{"compound": "gas-phase abstraction Cu(P(CH3)3)(acac) + CH3 → Cu(CH3C(O)CHC(CH2)O)(P(CH3)3) + CH4", "system": "acac: acetylacetonate", "method": "ωB97X-D3(BJ)", "ΔS_rxn at 298 K and 1 bar [J/(mol K)]": -7.0, "ZPE contribution to the enthalpy of reaction [kJ mol⁻¹]": 4.6}
{"compound": "amorphous InGa3Zn2O8 with an amorphous HfO2 overlayer", "system": "Hf atom (bonded to 8 O at 2.00 to 2.60 Å; 3.4 Å from the defect's centre; 3.0 Å into the amorphous HfO2 from the interface) at an O vacancy with added N (charge +5; 0.3 Å into the amorphous HfO2 from the interface) in a stack", "method": "hybrid DFT (HSE06)", "remark": "one small model of the interface; includes a wider rearrangement of the stack; atoms move off their sites", "ground-state IAO charge of Hf [e]": 1.55}